First-principles data

At the MACE-MPA-0 (machine-learned potential) level, Cr3Al (Pm-3n) (keeping the Cr3Si lattice) shows a lowest Γ-point phonon frequency excluding acoustic modes (imaginary reported as negative) of 193.0 cm-1.
At the PBEsol level, Zr5TaAu2 (P-4m2) shows a lowest Γ-point phonon frequency excluding acoustic modes (imaginary reported as negative) of 87.53 cm-1.
At the SevenNet-l3i5 (machine-learned potential) level, ordered PbS0.6Se0.4 (R-3m) shows a lowest Γ-point phonon frequency excluding acoustic modes (imaginary reported as negative) of 21.07 cm-1.
According to SevenNet-l3i5 (machine-learned potential), Ti3NbMoGa3 (P4mm) (remark: doubtful: it relaxed to a cell whose proportions differ from the given one's by over 8%) has a lowest Γ-point phonon frequency excluding acoustic modes (imaginary reported as negative) of 99.84 cm-1.
According to HSE06, RbAgCl2 (P4/nmm) has a lowest Γ-point phonon frequency excluding acoustic modes (imaginary reported as negative) of 27.90 cm-1.
According to r²SCAN, VRu2Zn (P4/mmm) (pressure: 16 GPa) has a lowest Γ-point phonon frequency excluding acoustic modes (imaginary reported as negative) of 123.9 cm-1.
According to PET-OMat-S (machine-learned potential), Y3Pd2Zn (P4/mmm) has a lowest Γ-point phonon frequency excluding acoustic modes (imaginary reported as negative) of 60.55 cm-1.
At the r²SCAN level, VSi (P2_13) shows a lowest Γ-point phonon frequency excluding acoustic modes (imaginary reported as negative) of 168.4 cm-1.
At the r2SCAN+D3(BJ) level, HfTiSn2C4 (P3m1) shows a lowest Γ-point phonon frequency excluding acoustic modes (imaginary reported as negative) of 64.60 cm-1, an orientationally averaged electronic relative permittivity εr,∞ of 10.77 and a long-wavelength index of refraction (isotropic average) of 3.282.
At the PET-OMAD-S (machine-learned potential) level, stannite Cu2CdGeTe4 shows a lowest Γ-point phonon frequency excluding acoustic modes (imaginary reported as negative) of 41.86 cm-1.
According to r2SCAN+D3(BJ), Na2PdS2 (Immm) has a lowest Γ-point phonon frequency excluding acoustic modes (imaginary reported as negative) of 106.0 cm-1, an orientationally averaged electronic relative permittivity εr,∞ of 6.335 and a long-wavelength index of refraction (isotropic average) of 2.517.
According to PET-OMAD-S (machine-learned potential), LaScSi (I4/mmm) has a lowest Γ-point phonon frequency excluding acoustic modes (imaginary reported as negative) of 91.70 cm-1.
According to PBEsol, NbVAl (Imma) has a lowest Γ-point phonon frequency excluding acoustic modes (imaginary reported as negative) of 97.98 cm-1, an EPC constant λ of 0.912 and a mean free path of electrons at room temperature of 1.817 nm.
At the PBEsol level, LiO (P42/mnm) (+1.6% uniaxial strain along [100]) shows a lowest Γ-point phonon frequency excluding acoustic modes (imaginary reported as negative) of 116.6 cm-1.
At the PBEsol level, L12 TiRh3 (uniaxial strain ∥ [001]: +3%, transverse dimensions constant) shows a lowest Γ-point phonon frequency excluding acoustic modes (imaginary reported as negative) of 155.3 cm-1.
At the PBEsol level, Ti2Ge (I4/mcm) shows a lowest Γ-point phonon frequency excluding acoustic modes (imaginary reported as negative) of 118.8 cm-1.
According to HSE06, AlB2-type HfB2 (P6/mmm) (+1% uniaxial strain along [1-100]) has a lowest Γ-point phonon frequency excluding acoustic modes (imaginary reported as negative) of 448.6 cm-1.
According to PBEsol, Na2PbSnCl6 (R3) has a lowest Γ-point phonon frequency excluding acoustic modes (imaginary reported as negative) of 52.69 cm-1.
At the r²SCAN level, HfSH2 (R3m) shows a lowest Γ-point phonon frequency excluding acoustic modes (imaginary reported as negative) of 248.4 cm-1.
According to PET-OMat-S (machine-learned potential), zinc-blende HgSe (F-43m) (+1% biaxial strain in the (110) plane) has a lowest Γ-point phonon frequency excluding acoustic modes (imaginary reported as negative) of 108.1 cm-1.
According to PBEsol, K2HfTeO6 (Fm-3m) (uniaxial strain ∥ [001]: +2.4%, transverse dimensions constant) has a lowest Γ-point phonon frequency excluding acoustic modes (imaginary reported as negative) of 119.0 cm-1, an orientationally averaged electronic relative permittivity εr,∞ of 4.303, a long-wavelength index of refraction (isotropic average) of 2.074 and a double refraction (ne − no) of 0.010.
According to r²SCAN, Sr2Hf3S8 (C2/m) (pressure: 4 GPa) has a lowest Γ-point phonon frequency excluding acoustic modes (imaginary reported as negative) of 61.40 cm-1, an orientationally averaged electronic relative permittivity εr,∞ of 5.954 and a long-wavelength index of refraction (isotropic average) of 2.440.
According to WC, CsLiSnBr4Cl2 (C2) (under biaxial strain of -3% in the (001) plane) has a lowest Γ-point phonon frequency excluding acoustic modes (imaginary reported as negative) of 28.28 cm-1.
At the PBEsol level, Mg3Ag2Zn (Cmmm) shows a lowest Γ-point phonon frequency excluding acoustic modes (imaginary reported as negative) of 12.18 cm-1, an EPC constant λ of 0.332 and a mean free path of electrons at room temperature of 17.65 nm.